Computed values

We ran r2SCAN+SOC on holes in Mg2TeS [I-42d] and found that its Seebeck coefficient α for a doping density of 1e+18/cm³ at 300 K is 649 μV K⁻¹, its Seebeck coefficient α for a doping density of 1e+19/cm³ at 300 K is 452 μV K⁻¹, its Seebeck coefficient α for a doping density of 1e+20/cm³ at 300 K is 270 μV K⁻¹ and its Seebeck coefficient α for a doping density of 1e+21/cm³ at 300 K is 133 μV K⁻¹.